Computed values

## Hf3ZrO8 (Amm2), +1% uniaxial strain along [001]
GGA-PBE results
calculated lowest direct bandgap: 4.489 eV

## Sn6SSe2Te3 (C2/m), +2% biaxial strain in the (001) plane
HSE results
calculated band-gap energy: 0.00 eV

## tetragonal tungsten silicide
GGA-PBE results
density of states within about 0.2 eV of the Fermi energy: 0.091 states/eV per atom

## Pt3PdSi4 (Pm), +2.4% biaxial strain in the (100) plane
GGA-PBE results
calculated band-gap energy: 0.00 eV